First-principles data

CoGaSn (F-43m) by r²SCAN -> electrons per atom (filled shells, Sn 5s) 1.3, band centre from the Fermi level (filled shells, Sn 5s) -7.75 eV, electrons per atom (filled shells, Sn 5p) 2.5, band centre from the Fermi level (filled shells, Sn 5p) -3.68 eV
Zr3Ru5Si2 (P4/mbm, tetragonal) by r²SCAN -> electrons per atom (filled shells, Zr 4d) 2.8, band centre from the Fermi level (filled shells, Zr 4d) -2.58 eV, electrons per atom (filled shells, Ru 4d) 7.4, band centre from the Fermi level (filled shells, Ru 4d) -2.74 eV, electrons per atom (filled shells, Si 3p) 2.7, band centre from the Fermi level (filled shells, Si 3p) -4.58 eV
PdSb2O6 (P321, trigonal) by r²SCAN -> electrons per atom (filled shells, Pd 4d) 8.4, band centre from the Fermi level (filled shells, Pd 4d) -2.73 eV, electrons per atom (filled shells, Sb 5s) 0.7, band centre from the Fermi level (filled shells, Sb 5s) -9.90 eV, electrons per atom (filled shells, Sb 5p) 1.1, band centre from the Fermi level (filled shells, Sb 5p) -6.71 eV
Sc2CoRu5B2 (P4/mbm, tetragonal) by r²SCAN -> electrons per atom (filled shells, B 2p) 2.4, band centre from the Fermi level (filled shells, B 2p) -3.97 eV
Cs2Se2 (Pbam) by r2SCAN+rVV10 -> electrons per atom (filled shells, Cs 5p) 6.0, band centre from the valence band top (filled shells, Cs 5p) -8.78 eV, electrons per atom (filled shells, Se 4p) 4.8, band centre from the valence band top (filled shells, Se 4p) -1.91 eV
B20 NiSi (P2_13, cubic) by r²SCAN -> electrons per atom (filled shells, Ni 3d) 8.9, band centre from the Fermi level (filled shells, Ni 3d) -3.40 eV, electrons per atom (filled shells, Si 3p) 2.9, band centre from the Fermi level (filled shells, Si 3p) -6.08 eV
AcRhH6 (R-3m, rhombohedral) by r²SCAN -> electrons per atom (filled shells, H 1s) 1.1, band centre from the valence band top (filled shells, H 1s) -2.54 eV
Ti6In2Ge (P-62m, hexagonal) by r²SCAN -> electrons per atom (filled shells, Ge 4s) 1.4, band centre from the Fermi level (filled shells, Ge 4s) -9.34 eV, electrons per atom (filled shells, Ge 4p) 3.3, band centre from the Fermi level (filled shells, Ge 4p) -3.21 eV
C14H15BrN2O (P21) by r2SCAN+rVV10 -> electrons per atom (filled shells, N 2p) 3.5, band centre from the valence band top (filled shells, N 2p) -3.51 eV, electrons per atom (filled shells, Br 4p) 5.0, band centre from the valence band top (filled shells, Br 4p) -2.29 eV
Na2Ni2NpTe4 (C2/m, monoclinic) by r2SCAN+rVV10 -> electrons per atom (filled shells, Ni 3d) 8.8, band centre from the Fermi level (filled shells, Ni 3d) -1.87 eV, electrons per atom (filled shells, Np 6d) 2.4, electrons per atom (filled shells, Np 5f) 4.2, band centre from the Fermi level (filled shells, Np 5f) -0.84 eV, electrons per atom (filled shells, Te 5s) 1.7
BaUP2S8 (P4_2/mbc, tetragonal) by r2SCAN+rVV10 -> electrons per atom (filled shells, S 3p) 4.6, band centre from the valence band top (filled shells, S 3p) -2.64 eV
ScZrAuZn (Pmm2, orthorhombic) by r²SCAN -> electrons per atom (filled shells, Zn 3d) 9.9, band centre from the Fermi level (filled shells, Zn 3d) -7.34 eV